{"compound": "Si/Sn co-substituted Pca2₁ HfO2 (Si on 3.12% of cation sites, Sn on 3.12% of cation sites)", "system": "stress-free, one SQS (Hf30SiSnO64), homogeneous switching, polar layers become spacers and spacers become polar", "method": "PBEsol", "remark": "not checked against measurements", "energy of the switched state relative to the initial state, with the dopant sites unchanged [meV per formula unit]": 1.6, "switched charge density along c divided by two (Ps) [μC/cm2]": 48.1}
{"compound": "the reaction IrH(PF3)4* → Ir(PF3)4* + H* on Ir(111) precovered with 5.6 CO per nm²", "system": "1.61 nm² cell", "method": "harmonic transition-state theory on rev-vdW-DF2", "remark": "this method missed its lab check on clean surfaces' barriers; an adsorbed state may be short-lived; the barrier may be too high, as the path starts above the reactants' lowest state; may be too fast, as any rise to the separated fragments isn't counted", "decadic logarithm of the forward rate coefficient in s⁻¹ at 200 °C": 0.3, "decadic logarithm of the forward rate coefficient in s⁻¹ at 300 °C": 2.4, "decadic logarithm of the forward rate coefficient in s⁻¹ at 400 °C": 3.9}
{"compound": "hydrogen interstitial defect in amorphous In-Ga-Zn oxide of metal composition In:Ga:Zn = 4:1:1", "system": "sample #1, 174 atoms", "method": "r2SCAN + transition-state theory", "remark": "a learned potential made the glass; the activation energy is too high, to judge by measurements", "log10(D [cm²/s]) (q = +1, T = 100 °C)": -20.2, "log10(D [cm²/s]) (q = +1, T = 200 °C)": -16.1, "log10(D [cm²/s]) (q = +1, T = 300 °C)": -13.5, "log10(D [cm²/s]) (q = +1, T = 400 °C)": -11.6}
{"compound": "Si", "system": "substitutional Ga impurity neighboring a substitutional Au impurity (Ga_Si–Au_Si), charge 0, spin 1, about C3v symmetry, nucleus: Si with 4 Si at 2.35 to 2.36 Å, 5.94 Å from the atom with the most spin, mean of 6 alike", "method": "HSE06", "remark": "the ground state is unsure; the isotropic part lacks core polarization", "Si-29 contact hyperfine constant [MHz]": -9.38, "²⁹Si dipolar hyperfine coupling T (A∥ = a_iso + 2T) [MHz]": -2.23}
{"compound": "gaseous MoF2Cl4", "system": "name: tetrachlorodifluoromolybdenum", "method": "G0W0@ωB97X-D3(BJ)//ωB97X-D3(BJ)", "remark": "not checked against measurements", "binding energy of occupied level 13 counted down from the HOMO, degenerate levels counted once [eV]": 25.3, "binding energy of occupied level 14 counted down from the HOMO, degenerate levels counted once [eV]": 25.9, "binding energy of occupied level 15 counted down from the HOMO, degenerate levels counted once [eV]": 36.1, "binding energy of occupied level 16 counted down from the HOMO, degenerate levels counted once [eV]": 37.0}
{"compound": "a shorted capacitor of polar (Pca21) HfO2 (001) between Mo(110) electrodes", "system": "8 cation planes thick, bcc Mo strained to fit the film, abrupt single-domain model, polarization counted from cubic fluorite, with 1/2 O added for each outermost cation at its top interface, polarized toward the top interface, planes counted from the interface that the polarization points away from", "method": "r2SCAN+rVV10", "remark": "not checked against measurements", "g(EF) for cation layer 1 [per eV per cation]": 0.094, "g(EF) for cation layer 2 [per eV per cation]": 0.0055, "g(EF) for cation layer 3 [per eV per cation]": 0.00030, "g(EF) for cation layer 4 [per eV per cation]": 2.2e-05, "g(EF) for cation layer 5 [per eV per cation]": 3.2e-05, "g(EF) for cation layer 6 [per eV per cation]": 0.00045}
{"compound": "GaN", "space_group": "F-43m, cubic", "system": "under (111)[1-10] shear, all other stress components relaxed", "method": "PBEsol", "remark": "not checked against measurements", "critical engineering shear strain at the stress peak [%]": 35}
{"compound": "adsorbate-free InP(110)", "system": "reaction AsH2C(CH3)3(g) → AsHC(CH3)3* + H* (dissociative adsorption; AsHC(CH3)3 goes to the In atom and H to the P atom) at two top atoms that face each other across a trough (bare In and bare P), computational cell spanning 1.47 nm^2", "method": "r2SCAN+rVV10", "post-reaction bond distance R(As-In) of the newly formed bond [Å]": 2.64, "post-reaction bond distance R(H-P) of the newly formed bond [Å]": 1.42}
{"compound": "the reactant complex of the gas-phase protolysis MoI4 + CH3OH → Mo(CH3O)I3 + HI", "system": "triplet", "method": "r2SCAN-D4//ωB97X-D3(BJ)", "remark": "not checked against measurements", "ΔH(298 K) relative to separated reactants [kJ mol⁻¹]": -49.6}
{"compound": "pristine hexagonal La2O3(0001)", "system": "O atom (in C5H7O2; bonded to C, and to 3 La of the surface) of reacted acetylacetone (enol) (split into C5H7O2 (on La) and H (on O)), surface coverage 0.83 nm⁻²", "method": "HSE06 ΔSCF on r2SCAN+rVV10 geometries", "remark": "its lab check passed, but had no case like this; the substrate's O line converged slowly; other products may be lower; a little less sure, as it converged slowly", "O 1s binding energy shift relative to the substrate peak [eV]": 3.02}
{"compound": "ordered AlSb0.75As0.25", "space_group": "P-43m, cubic", "system": "Mg interstitial defect (Mg_i), ordered phase of the alloy", "method": "r2SCAN+rVV10 with HSE06 band edges", "remark": "a further charge may be stable; a lower state may be missing", "most positive stable charge state [e]": 2}
{"compound": "ScAl", "space_group": "Pm-3m", "system": "Be migration by the vacancy mechanism, on Sc's site, paired with a vacancy of Sc", "method": "PBEsol on r2SCAN geometries", "remark": "the same calculation in r2SCAN missed its lab check; the whole cell distorts, so it may depend on the cell's size; may not be converged with the cell's size; an upper bound", "activation energy of diffusion at a fixed vacancy concentration [eV]": 1.44}
{"compound": "Bi at the coincidence boundary between Cu (111) and hexagonal wurtzite AlN (000-1) terminated by N", "system": "area per solute 0.72 nm², supercell with 13:9 surface cells, rotation angle 13.9°, in-plane strains in AlN of -2.2% and -2.2%", "method": "PBEsol", "remark": "the same calculation in r2SCAN missed its lab check; an idealized interface, with no sites tried inside the AlN; the cell's two interfaces act on each other across the thin layer; may depend strongly on the coverage; the fracture surfaces are metastable; the conductor would break within itself first", "change in Griffith work of interfacial separation per solute atom (Rice-Wang, negative if embrittling), solute on the copper fracture surface [eV]": -1.42}
{"compound": "amorphous In-Ga oxide (In:Ga = 1:2)", "system": "O atom (bonded to 1 In and 2 Ga at 1.84 to 2.10 Å), defect-free, quenched sample 6", "method": "HSE06 on r2SCAN geometries", "remark": "such values missed their lab check; a learned potential made the glass", "oxygen-17 quadrupolar coupling C_Q [MHz]": 5.52}
{"compound": "Ge(111), with one H on each top Ge atom", "system": "surface Ge atom (bonded to 3 Ge, and to Si of the adsorbate; 0.1 Å above the adsorbate-free surface's top heavy atom) beside the adsorbed product of the step Ge-H* + SiMe3(NMe2) → Ge-SiMe3* + HNMe2, coverage 0.80 per nm²", "method": "r2SCAN+rVV10", "remark": "the product may have lower forms", "Ge-Ge bond distance [Å]": 2.45, "Ge–Si bond length to the adsorbate [Å]": 2.42}
{"compound": "unsupported (010) nanosheet comprising 6 cationic layers of orthorhombic Pca21-ZrO2", "system": "polar axis c, unpassivated 2×1 cell, 1 Ge replacing Zr in a 54 Å² cell, dopants in the surface layer of cations", "method": "one-shot HSE06 on r2SCAN+rVV10 orbitals and geometries", "remark": "not checked against measurements; the k-mesh can miss a band edge", "ionisation energy at the face closer to the dopants [eV]": 8.57, "E_vac − E_VBM at the far surface [eV]": 8.76, "electron affinity of the surface near the dopants [eV]": 3.30, "far-side electron affinity [eV]": 3.49, "calculated bandgap energy (counting any surface states) [eV]": 5.27}
{"compound": "non-crystalline Ga-Zn oxide of metal composition Ga:Zn = 5:1", "system": "Zn atom (bonded to 4 O; 3.48 Å from the defect) at an O vacancy (charge 0; the missing O was bonded to 2 Ga and 1 Zn; nearest metals Ga at 1.3 Å, Zn at 1.8 Å, Ga at 2.4 Å, Ga at 2.9 Å and Zn at 3.5 Å)", "method": "r2SCAN", "remark": "such values missed their lab check; a learned potential made the glass", "zinc-67 quadrupolar coupling C_Q [MHz]": 16.4, "EFG tensor asymmetry": 0.76}
{"compound": "interstitially incorporated H close to where an amorphous HfO2 film meets a single layer of WSe2", "system": "ML WSe2, d = 0.4 Å from interface 2, coordinated by 1 O for q = +1 and by 2 Hf for q = -1", "method": "HISS", "remark": "one site in one model; shallow levels aren't counted", "stable net charge for a Fermi energy anywhere between the band edges of the WSe2 monolayer [e]": 1}
{"compound": "dehydroxylated α-quartz SiO2(0001) with siloxane bridges", "system": "etch step (*O)2SiF2 + HF(g) → (*O)SiF3 + *OH (HF breaking the Si-O back bond; once the site has reacted with 2 HF), lateral cell size: 1.44 nm²", "method": "r2SCAN+rVV10", "remark": "charges from the smooth valence density", "Bader charge of the reacting Si atom at the transition state [e]": 3.29, "Bader charge of the reacting O atom at the transition state [e]": -1.56, "Bader charge of the reacting F atom at the transition state [e]": -0.79, "Bader charge of the reacting H atom at the transition state [e]": 0.71}
{"compound": "wurtzite AlN", "space_group": "P63mc", "system": "Ge on Al's site next to Ti on Al's site, in its lowest form at each charge", "method": "DD-r2SCAN", "remark": "the pair may not be bound; not checked against measurements", "relaxation volume for q = +2, EF at the VBM [Å^3]": 3.7, "V_rel (q = +2, EF = CBM) [Å^3]": 17.7, "biaxial strain coefficient of the formation energy ((001) plane, tensile strain positive) in charge state +2, Fermi energy at the valence-band maximum [meV/%]": 99, "minimum ∂E_form/∂ε over orientations, uniaxial tension along [100] with lateral relaxation, charge state +2, Fermi level at Ev [meV/%]": 29, "upper limit over orientations of the formation energy vs. tensile strain slope, uniaxial stress along [100], charge +2, Fermi energy at the valence band edge [meV/%]": 41}
{"compound": "amorphous In-Ga-Zn oxide (In:Ga:Zn = 1:4:1)", "system": "Ga atom (bonded to 4 O; 3.91 Å from the defect) at interstitial H (charge -1; as H on metal; nearest metals Ga at 1.7 Å, Zn at 1.8 Å, Ga at 2.8 Å, Ga at 3.0 Å and Ga at 3.1 Å)", "method": "r2SCAN", "remark": "not checked against measurements; a learned potential made the glass; usually not the lowest form at this charge; without the cell's charged background, about 0.2 eV higher per unit of positive charge; with the core hole its sign may differ", "ΔEB(Ga 1s, initial state) with respect to the pristine-film Ga average [eV]": -0.15, "initial-state contribution to the Ga 1s binding energy shift, referenced to the same atom with no defect present [eV]": -0.40}
{"compound": "wurtzite-phase AlN (0001) layer between two grounded O-terminated IrO2 (101) contacts", "system": "8 cation planes thick, rutile IrO2 strained to fit the film, single domain, polarized from bottom to top, with one N vacancy in the outermost layer at the bottom interface, one per 50 Å², neutral cell, planes counted from the interface that the polarization points away from", "method": "r2SCAN+rVV10", "remark": "not checked against measurements; an electrode reconstructed", "g(EF) for cation layer 7 [per eV per cation]": 0.0025, "g(EF) for cation layer 8 [per eV per cation]": 0.0070}
{"compound": "gaseous MoCl5(py)⁻", "system": "triplet, anion of: pentachloro(pyridine)molybdenum", "method": "ωB97M-V//ωB97X-D3(BJ)", "remark": "the singlet is spin-contaminated, so the true gap is probably about twice this", "singlet energy relative to the triplet (without ZPE) [eV]": 0.36}
{"compound": "the gas-phase protolysis SiCl4 + HBr → SiBrCl3 + HCl", "method": "ωB97X-D3(BJ)", "molar reaction entropy ΔrS at T = 298 K and p = 1 bar [J/(mol K)]": 11.1, "change in zero-point energy on reaction [kJ mol⁻¹]": 0.4}
{"compound": "non-crystalline InGaZnO4 formed by cooling at 270 kelvin per picosecond", "system": "O vacancy holding one H (charge 0; as H on metal; the missing O was bonded to 2 In, 1 Ga and 1 Zn; nearest metals In at 2.1 Å, Zn at 2.2 Å, In at 2.3 Å, Ga at 3.2 Å and Ga at 3.4 Å)", "method": "LAK on r2SCAN geometries", "remark": "not checked against measurements; a learned potential made the glass; it may ionize in a larger cell; this form is never the stable one in HSE06", "standard deviation of the complete electron paramagnetic resonance line shape from hyperfine coupling to indium, gallium and hydrogen nuclei [mT]": 724.0, "overall ESR hyperfine broadening from In, Ga and H nuclei (standard deviation σ, single dominant nucleus excluded) [mT]": 21.4, "spin delocalization (participation ratio, fraction of the ~170-atom cell)": 0.027}
{"compound": "reactant complex of the gas-phase protolysis Ni(EtCp)2 + HCOOH → Ni(EtCp)(HCOO) + EtCpH", "system": "triplet; EtCpH: 1-ethylcyclopentadiene", "method": "r2SCAN-D4//ωB97X-D3(BJ)", "remark": "not checked against measurements", "ΔH(298 K) relative to separated reactants [kJ mol⁻¹]": -26.9}
{"compound": "gas-phase dissociative ionization e⁻ + Si(OMe)3(acac) → Si(OMe)3⁺ + acac + 2 e⁻", "system": "acac: acetylacetonato", "method": "ωB97M-V//ωB97X-D3(BJ)", "remark": "not checked against measurements", "thermodynamic threshold (T = 0 K) [eV]": 10.45}
{"compound": "outward diffusion of H at the Al-terminated NiAl(100) surface", "system": "1.5 H atoms/nm², from its most stable site 2.15 to 4.3 Å deep to that up to 2.15 Å deep", "method": "rev-vdW-DF2", "remark": "not checked against measurements", "zero-point-exclusive overall barrier height [eV]": 0.41, "ZPE correction to the activation energy [eV]": -0.02, "prefactor of the rate constant at 300 °C [s⁻¹]": 9e+12}
{"compound": "Mo5Si3", "space_group": "I4/mcm, tetragonal", "system": "W5Si3 structure, sheared on the (110) plane in the [001] direction, all other stresses zero", "method": "r2SCAN", "stored elastic energy under 1.4% shear deformation [meV per atom]": 1.0, "stored elastic energy under 3.5% shear deformation [meV per atom]": 6.2, "stored elastic energy under 7% shear deformation [meV per atom]": 24.5, "stored elastic energy under 10.5% shear deformation [meV per atom]": 53.7, "stored elastic energy under 14% shear deformation [meV per atom]": 92.6, "stored elastic energy under 17.5% shear deformation [meV per atom]": 139.2}
{"compound": "SiCl2N(C(CH3)(NCH(CH3)2))(CH(CH3)2) adsorbed on Ni/Si-terminated NiSi(010) (axes b < a < c)", "method": "r2SCAN+rVV10//rev-vdW-DF2", "remark": "the same calculation in rev-vdW-DF2 missed its lab check", "formation energy w.r.t. CH4(g), NH3(g), SiH4(g), HCl(g) and H2(g) [eV]": 2.86}
{"compound": "reaction 3/2 [RhCl(CO)2]2(g) + 11/4 Si2H6(g) → Rh3Si4(s) + 3/2 SiCl2(g) + 6 CO(g) + 33/4 H2(g)", "method": "r2SCAN+rVV10//rev-vdW-DF2", "remark": "this method missed its lab check, putting depositions too far uphill", "reaction energy without zero-point or thermal corrections [eV]": -0.66}
{"compound": "amorphous In-Ga-Zn-O (In:Ga:Zn = 2:1:1)", "system": "In atom (neighbours O at 2.03, 2.07, 2.12, 2.15 and 2.16 Å; nearest metal In at 3.14 Å; 4.92 Å from the defect) at an O vacancy with one H 3.2 Å away (charge 0; as H on metal; the missing O was bonded to 2 Ga and 1 Zn; the metals nearest to the vacant site are Ga at 1.8 Å, In at 1.9 Å, Zn at 1.9 Å, Ga at 3.2 Å and Ga at 3.3 Å)", "method": "LAK on r2SCAN geometries", "remark": "not checked against measurements; a learned potential made the glass; the isotropic part lacks core polarization; this form is never the stable one in HSE06", "isotropic part of the ¹¹⁵In hyperfine tensor [MHz]": 84.0, "principal ¹¹⁵In hyperfine coupling constant of least magnitude [MHz]": 82.0, "¹¹⁵In hyperfine interaction along the principal axis of second-strongest coupling [MHz]": 82.0, "largest-magnitude principal value of the ¹¹⁵In hyperfine tensor [MHz]": 88.0}